First-principles data

| formula | method | remark | result |
|---|---|---|---|
| 86.5HfO2·8.1Ta2O5·5.4ZrO2 glass | r²SCAN+rVV10 | a learned potential made the glass | mass density (ρ) 9.18 g/cm³ |
| amorphous Fe63Si18B12Nb7 | r2SCAN meta-GGA | a learned potential made the glass | mass density (ρ) 6.95 g/cm³ |
| glassy Fe63Cr27B10 | r2SCAN meta-GGA | a learned potential made the glass | vibrational specific heat (harmonic, T = 500 K) 0.475 J/g·K; vibrational specific heat (harmonic, T = 600 K) 0.481 J/g·K |
| 50Al2O3·50Ta2O5 glass | r²SCAN+rVV10 | a learned potential made the glass; this method failed its lab check; its conductivities tend to be low | Allen–Feldman thermal conductivity κAF at 300 K 0.757 W/mK; 300 K thermal diffusivity 0.334 mm²/s |
| amorphous Al50Si50 oxynitride with 35% N | r²SCAN+rVV10 | a learned potential made the glass; this method failed its lab check; its conductivities tend to be low | Allen–Feldman thermal conductivity κAF at 300 K 1.26 W/mK; 300 K thermal diffusivity 0.583 mm²/s |
| Zr16.67Ti16.67O66.67 glass | r²SCAN+rVV10 | a learned potential made the glass; this method failed its lab check; its conductivities tend to be low | Allen-Feldman thermal conductivity at 100 K 0.505 W/mK; Allen-Feldman thermal conductivity at 150 K 0.734 W/mK; Allen-Feldman thermal conductivity at 200 K 0.901 W/mK; Allen-Feldman thermal conductivity at 250 K 1.02 W/mK; Allen-Feldman thermal conductivity at 400 K 1.21 W/mK; Allen-Feldman thermal conductivity at 500 K 1.27 W/mK |
| Si56N44 glass (ρ = 2.637 g/cm³) | r²SCAN with HSE06's shift | a learned potential made the glass; this method failed a lab check: refractive index | RI at 633 nm 2.780 |
| 57.7SiO2·15.3B2O3·19.6ZnO·7.4La2O3 glass | r²SCAN+rVV10 | a learned potential made the glass | P-wave velocity VP 4.56 km s⁻¹; transverse speed of sound 2.60 km s⁻¹ |
| Ge18Sb19Te18Se45 glass | r²SCAN+rVV10 | a learned potential made the glass; this method failed its lab check; its conductivities tend to be low | Allen-Feldman thermal conductivity at 100 K 0.128 W/mK; Allen-Feldman thermal conductivity at 150 K 0.134 W/mK; Allen-Feldman thermal conductivity at 200 K 0.137 W/mK; Allen-Feldman thermal conductivity at 250 K 0.138 W/mK; Allen-Feldman thermal conductivity at 400 K 0.139 W/mK; Allen-Feldman thermal conductivity at 500 K 0.140 W/mK |
| amorphous Sn71Ga21In8 oxide | r²SCAN with HSE06's shift | a learned potential made the glass | RI at 633 nm 2.061 |
| non-crystalline Al27.7Si14.9O29.9N27.6 | r²SCAN+rVV10 | a learned potential made the glass | mean Z*_Al 2.77 e; mean Z*_N -2.30 e; mean Z*_O -1.99 e; mean Z*_Si 3.11 e |
| (SiO2)0.29(TeO2)0.71 glass | r2SCAN meta-GGA | a learned potential made the glass | static k value 15.215 |
| 78.8SiO2·18.2Na2O·3B2O3 glass | r²SCAN+rVV10 | a learned potential made the glass | mean Z*_B 2.08 e; mean Z*_Na 1.07 e; mean Z*_O -1.61 e; mean Z*_Si 3.12 e |
| C51H49 glass (at.%, ρ = 2.213 g/cm³) | r²SCAN+rVV10 | a learned potential made the glass; the glass is under strong stress | vibrational specific heat (harmonic, T = 100 K) 0.144 J/g·K; vibrational specific heat (harmonic, T = 150 K) 0.308 J/g·K; vibrational specific heat (harmonic, T = 200 K) 0.493 J/g·K; vibrational specific heat (harmonic, T = 250 K) 0.693 J/g·K; vibrational specific heat (harmonic, T = 300 K) 0.904 J/g·K; vibrational specific heat (harmonic, T = 400 K) 1.32 J/g·K |
| (SnO2)0.844(Ga2O3)0.098(In2O3)0.058 glass | r²SCAN+rVV10 | a learned potential made the glass; this method failed its lab check; its conductivities tend to be low | Allen-Feldman thermal conductivity at 100 K 0.420 W/mK; Allen-Feldman thermal conductivity at 150 K 0.562 W/mK; Allen-Feldman thermal conductivity at 200 K 0.663 W/mK; Allen-Feldman thermal conductivity at 250 K 0.735 W/mK; Allen-Feldman thermal conductivity at 400 K 0.849 W/mK; Allen-Feldman thermal conductivity at 500 K 0.883 W/mK |
| amorphous Ta64Mg36 oxide | r²SCAN+rVV10 | a learned potential made the glass | clamped-ion relative permittivity 3.92; ε_static 17.6 |